Computed values

crystal & symmetry & functional & result \\
\hline
orthorhombic CdGaAsS & No. 31 & r2SCAN+rVV10 & mean atomic volume 24 A^3/atom \\
rhombohedral HfTaB$_{2}$N & No. 160 & r2SCAN meta-GGA & calculated energy band gap 0.0 eV \\
orthorhombic InTaNF$_{3}$ & No. 36 & HSE06 hybrid DFT & high-frequency dielectric constant ε$_{∞}$ 3.71; frequency of the lowest Γ-point optical mode 14 cm-1; maximum zone-center phonon frequency with LO-TO splitting 786 cm-1 \\
orthorhombic Pt$_{3}$Cu$_{2}$In$_{3}$ & No. 63 & r2SCAN meta-GGA & total magnetic moment per atom 0.0 μB per atom \\
rhombohedral Ni$_{3}$GeO$_{8}$ & No. 166 & r2SCAN meta-GGA & calculated energy band gap 1.4 eV \\
Li2MgSiTe4 & I-4 & r2SCAN meta-GGA & theoretical density 3.88 g cm⁻³; energy above the convex hull of competing phases 4 meV atom⁻¹; cohesive energy 3.08 eV/atom \\
CaSnN2 & Fd-3m & r2SCAN meta-GGA & energy above the convex hull of competing phases 6 meV atom⁻¹ \\
monoclinic TlBi & No. 11 & r2SCAN meta-GGA & theoretical density 10.69 g cm⁻³; energy above the convex hull of competing phases 35 meV atom⁻¹; cohesive energy 2.17 eV/atom; D(E$_{F}$) 0.46 per eV per atom \\